Ca4S3 (space group R-3m) by rev-vdW-DF2 → interlayer sliding barrier 5.06 meV/Å², sliding energy barrier (higher value if there are two interlayer gaps) 5.06 meV/Å²
Ta7S12 (space group C2/m) by r2SCAN+D4 → interlayer sliding barrier 1.69 meV/Å², sliding energy barrier (higher value if there are two interlayer gaps) 1.69 meV/Å²